Simulation summary

With HSE06 with spin-orbit coupling where it matters, at 300 K, we obtain for monoclinic In2Te3 (Cm, no. 8) (carriers: both) a density of states effective mass for electrons mde with the HSE06 hybrid functional of 0.50 mₑ and a hole density-of-states effective mass (HSE06) of 1.86 mₑ. With HSE06 with spin-orbit coupling where it matters, at 300 K, we obtain for trigonal InAsSe3 (P3m1, no. 156) a density of states effective mass for electrons mde with the HSE06 hybrid functional of 0.25 mₑ. With HSE06 with spin-orbit coupling where it matters, at 300 K, we obtain for cubic Bi4Ti3O12 (I-43d, no. 220) (carriers: electrons) a density of states effective mass for electrons mde with the HSE06 hybrid functional of 4.47 mₑ. With HSE06 with spin-orbit coupling where it matters, at 300 K, we obtain for monoclinic SiTeS (P21/c, no. 14) a density of states effective mass for electrons mde with the HSE06 hybrid functional of 1.90 mₑ. With HSE06 with spin-orbit coupling where it matters, at 300 K, we obtain for orthorhombic SnSe (Pnma, no. 62) (carriers: electrons) a density of states effective mass for electrons mde with the HSE06 hybrid functional of 0.26 mₑ. Calculations on rhombohedral ordered Sn0.5Ge0.5Te (R3m, no. 160) with HSE06 with spin-orbit coupling where it matters, at 300 K yield a density of states effective mass for electrons mde with the HSE06 hybrid functional of 0.40 mₑ. With HSE06 with spin-orbit coupling where it matters, at 300 K, we obtain for trigonal Pt3As2Se9 (P31m, no. 157) (carriers: electrons) a density of states effective mass for electrons mde with the HSE06 hybrid functional of 3.55 mₑ. Calculations on monoclinic Li2TiS3 (C2/m, no. 12) with HSE06 with spin-orbit coupling where it matters, at 300 K yield a density of states effective mass for electrons mde with the HSE06 hybrid functional of 1.52 mₑ.